rhombohedral PdCo3 (R-3m), -2.25% (0001) biaxial strain by rSCAN → density of states within about 0.2 eV of the Fermi level 0.883 states/eV per atom, mean Fermi velocity 3.590 10⁵ m/s, spin polarisation near the Fermi level -67.36 %, largest spin moment on one atom 1.970 μB
trigonal HfVTiN3 (P3m1), with the lattice vectors of HfZrTiN3 by DFT-PBEsol → density of states within about 0.2 eV of the Fermi level 0.556 states/eV per atom